DFT results

extra W atom in PSG with P:Si = 1:8, charge +2, mean over cells' lowest sites by DFT-r2SCAN (remark: the glass is a bond-switching model) -> Bader charge of W 2.28 e, net spin moment 1.3 μB
α-cristobalite SiO$_2$(101) surface with 4.9 single silanols/nm², etch step (*O)SiF3 + HCl(g) + NH3(g) → *OH + NH3(g) + SiClF3(g) (HCl breaking the last Si-O back bond, with NH3 as the proton's relay; once the site has reacted with 2 HF), 1.63 nm² cell by HSE06-D3(BJ)//r²SCAN+rVV10 (remark: r2SCAN+rVV10 missed its lab check on barriers; a better way to the gas may need less; a higher saddle may lie on the way; a proton is already shared or passed in the adsorbed state; the saddle covers only a later part of the step) -> overall barrier (largest rise from any state to a later one, desorption included) 2.54 eV
wurtzite Zn0.67Mg0.33O with Se on 2.08% of the anion sites, stress-free, one quasi-random Zn32Mg16O47Se cell, uniform polarization reversal through the layered hexagonal structure by DFT (LDA) (remark: the same calculation in r2SCAN+rVV10 missed its lab check; real films switch at far lower fields) -> intrinsic coercive field from the path's steepest slope (forward) 13.2 MV/cm, intrinsic coercive field from the path's steepest slope (backward) 12.1 MV/cm
diffusion of subsurface Cl toward the Al-terminated θ-CuAl$_2$(001) surface, 1.4 Cl atoms/nm², from its most stable site 2.15 to 5 Å deep to that up to 2.15 Å deep by RPBE + harmonic transition-state theory on rescaled rev-vdW-DF2 geometries and vibrations (remark: not checked against measurements; metastable, as a structure with a displaced host atom lies lower) -> log10 of the rate constant in s⁻¹ (200 °C) 6.1, log10 of the rate constant in s⁻¹ (300 °C) 7.2, log10 of the rate constant in s⁻¹ (400 °C) 8.0
an NbOI2-type monolayer of TiOI2, in a form with no polar shift, on the polar form's lattice by DFT-PBEsol (remark: not checked against measurements; rough, as the gap is nearly or fully closed; the gap closes away from the polar form, so it's sensitive to the k-mesh) -> energy relative to the polar form 84.11 meV per 8-atom cell
first transition state in the aqueous cleavage of the Si-Si bond of Si(OH)2-Si on an edge of a ten-atom cage cut from silicon and capped with H, as on a (100) face (a cluster model of silicon) by HF with H3O⁺, 3 further explicit waters, etchant at 1 mol/L, its parts already together, associative path; at this point: Si-F forms and 2 H transfers by B3LYP-D4/C-PCM -> Si-Si distance (bond to the leaving group) 2.357 Å, magnitude of the imaginary frequency 149 cm-1, Si-F distance (forming bond) 2.095 Å, angle between the forming bond and the bond to the leaving group 82 degrees
non-polar orthorhombic (Pbcn) Hf0.75Zr0.25O2 with Ge on 3.12% of the cation sites, stress-free, one quasi-random Hf23Zr8GeO64 cell by DFT (LDA) (remark: not checked against measurements) -> energy relative to the polar Pca21 phase 110.5 meV per formula unit
Ru (space group P63/mmc), cleavage through a sheet of Ga on Ru sites in the (0001) plane, 3.95 Ga per nm² or 1 per 4 primitive cells of the plane, neutral cell, cut between atomic planes 2.13 Å apart by DFT-r2SCAN (remark: r2SCAN probably overstates the clean faces' magnetism) -> traction (at a rigid opening of 0.25 Å) 29.1 GPa, traction (at a rigid opening of 0.45 Å) 33.7 GPa, traction (at a rigid opening of 0.54 Å) 34.1 GPa, traction (at a rigid opening of 0.65 Å) 33.5 GPa, traction (at a rigid opening of 0.9 Å) 29.2 GPa, traction (at a rigid opening of 1.4 Å) 17.9 GPa